First-principles data

When an O atom (bonded to 2 In and 1 Ga at 1.86 to 2.27 Å) in non-crystalline In-Ga oxide of metal composition In:Ga = 1:1 (no defects, quench #5) is calculated with LAK on r²SCAN geometries (remark: such values missed their lab check; a learned potential made the glass), the ¹⁷O QCC (C_Q) is 4.64 MHz.
When a single Nb adatom at a close-packed step of V(110) is calculated with transition-state theory on r²SCAN+rVV10 with PBEsol's prefactor (remark: this method missed its lab check on barriers), the periphery-diffusion hopping rate per path along the foot of the step at 25 °C is 6.9e+06 s⁻¹, the periphery-diffusion hopping rate per path along the foot of the step at 100 °C is 8.9e+07 s⁻¹, the periphery-diffusion hopping rate per path along the foot of the step at 250 °C is 1.6e+09 s⁻¹ and the periphery-diffusion hopping rate per path along the foot of the step at 400 °C is 8.2e+09 s⁻¹.
When a Ge atom (bonded to 4 Cl, and to Si of the surface) of intact adsorbed GeCl4 on bare NiSi(010), in the setting Pnma, whose b is the shortest axis (coverage 0.89 per nm²) is calculated with r²SCAN ΔSCF on r²SCAN+rVV10 geometries (remark: its lab check passed, but had no case like this; the thin slab distorts; the surface is metastable, as it has a lower form; partly dissociated, with a bond stretched by over 18%; a 3p hole stands in for the 3d one; at best metastable, as a reacted form is lower), the Ge 3d5/2 binding energy (referenced to the Fermi level, calibrated to one measured line) is 30.44 eV.
When a Si atom (in Cl2Si; bonded to 2 Cl, and to 2 O of the surface) of the adsorbed product of the step SiCl3* → SiCl2* + Cl* (earlier: Si2Cl6 dissociates at its bond to SiCl3; SiCl3 = trichlorosilyl) on bare (-111) surface of monoclinic HfO2 (surface coverage 0.76 nm⁻²) is calculated with r²SCAN+rVV10 (remark: the product may have lower forms), the min. Si-Cl bond distance is 2.00 Å, the maximum bond distance r_max(Si–Cl) is 2.09 Å, the shortest Si(adsorbate)–O(surface) bond length is 1.62 Å, the d_max(Si–O) to the surface is 1.63 Å and the height h above the top non-H atom of the adsorbate-free slab is 1.0 Å.
When Hf(NH2)F2 on Hf/N-terminated HfN(100) is calculated with optB88-vdW//rev-vdW-DF2 (remark: the same calculation in rev-vdW-DF2 missed its lab check), the formation energy (reference phases: Hf(s), HF(g), NH3(g), H2(g)) is -6.28 eV.
When a (111) superlattice of perovskite CaTiO3 and CaHfO3 (1 and 1 cation planes in turn, stress-free, space group P21/c, pseudocubic axes a ≤ b ≤ c) is calculated with GGA-PBEsol (remark: the same calculation in PBEsol on the r2SCAN+rVV10 structure missed its lab check), the clamped-ion permittivity ε_∞,a is 5.20, the bb component of the electronic dielectric tensor is 5.25 and the optical-frequency dielectric constant for E ∥ c is 5.25.
When the reaction IrCp(CO)2* → Ir(CO)2* + (Cp)* on Ir(111) precovered with 5.0 O per nm² (surface cell area 1.61 nm²) is calculated with rev-vdW-DF2 (remark: this method missed its lab check on clean surfaces' barriers; an adsorbate's ring lies on the surface, and has nearly left its metal; DFT didn't follow the whole path), the energy barrier for the surface reaction from the adsorbed initial state is 0.41 eV.
We ran LAK on r²SCAN geometries on a Zn atom (bonded to 5 O at 1.97 to 2.27 Å) in amorphous indium gallium zinc oxide with an atomic ratio of In:Ga:Zn = 4:1:1 (no defects, quench #7) (remark: such values missed their lab check; a learned potential made the glass) and found that its ⁶⁷Zn C_Q is -16.7 MHz.
When a pair made of substitutional S and substitutional Te in diamond cubic Si (charge +2, C3v symmetry, atom: the defect's S, with 3 Si as neighbours) is calculated with HSE06 at r²SCAN's lattice, the ω_E (stiffest axis, all other atoms clamped, 64-site cell, 1 k-point) is 325 cm⁻¹.
We ran binary-encounter-Bethe (BEB) theory on G0W0 levels//ωB97X-D3(BJ) on gaseous TiS (name: titanium monosulfide) (remark: not checked against measurements) and found that its maximum total EI cross section is 9.92 Å² and its position of the maximum in the electron ionisation cross-section is 56 eV.
When a shorted Hf0.5Zr0.5O2-based FeCAP (Pca21 phase, (111) orientation) with Pt(111) electrodes (6 cation planes thick, ordered alloy, fcc Pt strained to fit the film, abrupt single-domain model, polarization counted from cubic fluorite, polarized from bottom to top, with one O vacancy just under cation plane 6 from the bottom (by its place in the cubic fluorite), on a site that is fourfold in the bulk, one per 45 Å², neutral cell) is calculated with r²SCAN+rVV10 (remark: not checked against measurements; an electrode reconstructed), the distance from the removed atom's site to the nearest zirconium after ionic relaxation is 2.34 Å, the distance from the removed atom's site to the nearest oxygen after ionic relaxation is 2.02 Å and the distance from the removed atom's site to the nearest hafnium after ionic relaxation is 2.32 Å.
When vanadium interstitial migration in MoC [P-6m2] is calculated with r²SCAN, the q_Bader(V) at the transition state is 0.78 e, the μ(V) at the transition state is 0 μ_B, the relaxation volume at the saddle point is 15.0 Å3, the minimum V-Mo distance at the transition state is 2.16 Å and the minimum V-C distance at the transition state is 2.19 Å.
We ran r²SCAN on a freestanding 1.36-nm-diameter nanowire oriented along the [100] direction of TiSi2 [Cmcm] (modeled as a periodic Ti12Si24 cell of 36 atoms) (remark: this method missed its lab check on elements' work functions; magnetic here, unlike the bulk, perhaps spuriously) and found that its WF is 4.68 eV.
When a pair made of a N-on-O substitution and a Ti-on-Zr substitution in monoclinic ZrO2 (0 charge state, spin-1/2, at the O site with 3 Zr neighbors at an average distance of 2.09 Å, near-C1 symmetry) is calculated with DD-PBE0 on HSE06 geometries (remark: this charge is never the stable one), the integrated spin density summed over all N sites is 0.85 electrons, the integrated spin density summed over all O sites is 0.18 electrons, the integrated spin density summed over all Ti sites is -0.03 electrons and the integrated spin density summed over all Zr sites is 0.00 electrons.
We ran LAK on r²SCAN geometries on a Zn atom (bonded to 4 O; to 5 O without the defect; 3.64 Å from the defect) at an O vacancy holding one H (charge -1; as H on metal; the missing O was bonded to 1 In, 1 Ga and 1 Zn; nearest metals Zn at 1.5 Å, Ga at 1.8 Å, In at 2.0 Å, Ga at 2.7 Å and Zn at 3.5 Å) in amorphous indium gallium zinc oxide with an atomic ratio of In:Ga:Zn = 2:1:1 (remark: such values missed their lab check; a learned potential made the glass; the structure isn't a minimum in HSE06; it may ionize in a larger cell; metals trap two of the electrons, and in HSE06 such forms are almost never as stable as charge +1) and found that its ⁶⁷Zn C_Q is -25.5 MHz.
We ran ωB97M-V//r²SCAN+rVV10 on SiHCl3 on a GaN(0001) slab with NH2 on three out of four top Ga atoms and NH3 on the others (molecular adsorbate, areal density 0.95 nm⁻²) (remark: not checked against measurements; the slab has an unscreened polarization field) and found that its adsorption energy E_ads (negative = exothermic) is -0.43 eV.
When Sc on C's site in C [Fd-3m] (charge 0, spin 1/2, about Cs symmetry, nucleus: C with 4 C at 1.52 to 1.55 Å, 2.23 Å from the atom with the most spin, mean of 2 alike) is calculated with PBEsol on HSE06 geometries, the isotropic HFCC for ¹³C is 25.9 MHz, the dipolar ¹³C hyperfine coupling constant T (A∥ = a_iso + 2T) is 3.51 MHz and the atomic spin population (Voronoi partitioning) is 0.029 electrons.
We ran transition-state theory with Eckart tunneling on PW6B95-D3(BJ)//ωB97X-D3(BJ) on the homogeneous gas-phase reaction of the Ti(CH3CH(CH3)O)4 precursor with Si2H6 (silylated product Ti(CH3CH(CH3)O)3(SiH3), byproduct SiH3OCH(CH3)2) (remark: not checked against measurements) and found that its log10 of the high-pressure-limit rate constant (cm³ molecule⁻¹ s⁻¹) at 100 °C is -27.8, its log10 of the high-pressure-limit rate constant (cm³ molecule⁻¹ s⁻¹) at 200 °C is -25.3, its log10 of the high-pressure-limit rate constant (cm³ molecule⁻¹ s⁻¹) at 300 °C is -23.7 and its log10 of the high-pressure-limit rate constant (cm³ molecule⁻¹ s⁻¹) at 400 °C is -22.5.
When a Pb-on-Cd substitution in wurtzite CdS (best-case growth conditions for incorporation, μ_Pb = -1.34 eV and μ_Cd = -1.57 eV with the elemental standard states as zero) is calculated with r²SCAN+rVV10 with HSE06 band edges (remark: not checked against measurements), the formation energy (charge +2, Fermi level at VBM) is -0.38 eV, the formation energy (charge +1, Fermi level at VBM) is -0.01 eV, the formation energy (charge 0, Fermi level at VBM) is 0.84 eV and the ΔH_f (E_F = E_VBM + E_g/2) is 0.84 eV.
When the entrance-channel complex of the gas-phase PtHF5 + AlH3 → PtH2F4 + AlH2F exchange reaction (triplet state) is calculated with ωB97M-V//ωB97X-D3(BJ) (remark: not checked against measurements; a species has a lower, rearranged form; strong spin-orbit coupling is left out), the enthalpy at 298 K with respect to the infinitely separated reactants is -413.6 kJ/mol.
When the reaction Co(CO)* + CO(g) → Co(CO)2* at the added Co atom (originally bonded to 4 Cl) on CoCl2 (10-14) with one CoCl2 unit added (1.49 nm² surface cell) is calculated with rev-vdW-DF2//r²SCAN+rVV10 (remark: not checked against measurements), the energy change on ligand uptake is -1.24 eV.
When the reaction CH3Cl(g) → CH3* + Cl* (dissociative adsorption; CH3 goes to the C atom and Cl to the Si atom) at two bonded surface atoms (bare Si and bare C) on (11-20)-oriented 4H-SiC with an otherwise H-saturated surface (1.07 nm² supercell) is calculated with rev-vdW-DF2//r²SCAN+rVV10 (remark: r2SCAN+rVV10 missed its lab check on barriers), the intrinsic activation energy (adsorbed state to transition state) is 0.68 eV, the ΔE‡ relative to separated reactants is 0.02 eV and the reverse barrier height is 3.42 eV.
We ran r²SCAN on Ni_Al at the Σ3 (112)[1-10] STGB in CsCl-type IrAl (most favorable segregation site, 1 solute per 0.88 nm²) and found that its closest Ni-Al separation at the solute atom is 2.35 Å, its closest Ni-Ir separation at the solute atom is 2.58 Å, its Ni solute charge from Bader analysis is -0.09 e, its m_Hirshfeld of the Ni solute is 0.27 μ_B and its Voronoi polyhedral volume of the Ni solute atom is 13.9 Å3.
We ran r²SCAN on a Ga atom (bonded to 4 O; 3.38 Å from the defect) at interstitial H (charge -1; as H on metal; nearest metals Zn at 1.7 Å, Zn at 1.7 Å, Ga at 3.1 Å, Ga at 3.2 Å and Ga at 3.4 Å) in amorphous Ga-Zn oxide (Ga:Zn = 1:1) (remark: such values missed their lab check; a learned potential made the glass; usually not the lowest form at this charge) and found that its NQCC C_Q for Ga-71 is 14.4 MHz and its EFG asymmetry parameter η is 0.24.
We ran r²SCAN on a Mg-on-Al substitution in AlMo3 [Pm-3n] and found that its Bader charge on Mg is 1.54 e, its Mg magnetic moment is 0 μ_B, its V_rel is 2.1 Å3 and its d_min(Mg-Mo) is 2.79 Å.
When Pd at the Cu(111)/N-terminated wurtzite AlN(000-1) coincidence interface (areal solute density 1/0.72 nm⁻², commensurate 13:9 surface cells, θ = 13.9°, ε(AlN) = -2.2%, -2.2%) is calculated with r²SCAN (remark: this method missed its lab check; an idealized interface, with no sites tried inside the AlN; the cell's two interfaces act on each other across the thin layer; the fracture surfaces are metastable; the conductor would break within itself first), the solute-induced change in the work of separation per solute atom in the Rice-Wang model, solute on the Cu side after fracture (negative = embrittling) is -0.30 eV and the change in work of separation per unit area (solute on the Cu fracture surface) is -0.07 J/m².
We ran HSE06 on r²SCAN+rVV10 geometries on a free-standing (001) slab of tetragonal (P42/nmc) Hf0.5Zr0.5O2 with 6 cation layers (4 H2O adsorbed on each side of the slab per 26 Å² cell, Hf and Zr on alternating planes, indexed to a 3.6 × 3.6 × 5.2 Å bulk cell) (remark: the same calculation in r2SCAN+rVV10 missed its lab check; it may have no barrier to the lower form; only metastable) and found that its E_surf (mean of both faces, relative to the crystal and free H2O at 0 K) is -0.47 J/m².
We ran PBEsol ΔSCF on r²SCAN+rVV10 geometries on an O atom (in C13H17O4Zr; bonded to 2 O) of the adsorbed product of the step O-Zr(MeCp)2(OMe)* + O3 → O-Zr(MeCp)(OMe)(MeCpO3)* (earlier: Zr(MeCp)2Me(OMe) binds at O-H and loses Me as CH4) on α-cristobalite SiO2(101) with 4.9 single silanols per nm² (coverage 0.61 per nm²) (remark: not checked against measurements; the product may have lower forms; less sure, as electrons probably drifted into a level that the hole pulls down) and found that its ΔBE(O 1s) relative to the O atom bonded to 2 O atoms in O3(g) is -6.88 eV.
When an O atom (bonded to 2 Ga and 1 Zn; 3.04 Å from the defect) at an O vacancy holding one H (charge +1; as H on metal; the missing O was bonded to 2 Ga and 1 Zn; nearest metals Ga at 1.8 Å, Zn at 2.1 Å, Ga at 2.7 Å, Ga at 3.6 Å and Ga at 3.6 Å) in amorphous Ga-Zn oxide (Ga:Zn = 2:1) is calculated with r²SCAN (remark: such values missed their lab check; a learned potential made the glass), the ¹⁷O QCC (C_Q) is 6.61 MHz and the EFG asymmetry parameter η is 0.30.
When dissociation of adsorbed Rh(hfac)(CO)2 into adsorbed Rh(hfac)(CO) and adsorbed CO on Rh(111) carrying 11.4 preadsorbed Al atoms per nm² (1.57 nm² cell, hfac: hexafluoroacetylacetonate) is calculated with harmonic transition-state theory on RPBE//rev-vdW-DF2 (remark: the layer has a lower arrangement that the search missed; the surface itself rearranges; the search may have missed a lower arrangement of the layer; may be too fast, as any rise to the separated fragments isn't counted), the log10 of the probability of reaction per surface impingement from the gas at 300 °C is 0.0.
When Rh migration by the interstitial mechanism in TaSi2 [P6222] is calculated with r²SCAN, the Bader charge of Rh in the lowest-energy configuration is -2.57 e, the local magnetic moment on Rh in the most stable configuration is 0 μ_B, the relaxation volume in the lowest-energy state is 21.2 Å3, the d_min(Rh-Si) in the lowest-energy configuration is 2.19 Å and the d_min(Rh-Ta) in the lowest-energy configuration is 2.74 Å.
When an H atom (neighbours Zn at 1.67 Å (which has 3 O), In at 1.84 Å (5 O); nearest O at 2.46 and 2.65 Å) at an O vacancy with one H 2.7 Å away (charge -1; as H on metal; the missing O was bonded to 1 In and 3 Zn; the metals nearest to the vacant site are Zn at 1.6 Å, Zn at 1.8 Å, In at 2.0 Å, Zn at 2.2 Å and Zn at 3.1 Å) in amorphous In-Ga-Zn oxide (In:Ga:Zn = 5:1:6) is calculated with HSE06 on r²SCAN geometries (remark: such values missed their lab check, which had only other elements; a learned potential made the glass; it may ionize in a larger cell; metals trap two of the electrons, and in HSE06 such forms are almost never as stable as charge +1), the quadrupolar coupling C_Q(²H) is 0.079 MHz and the EFG asymmetry parameter η is 0.23.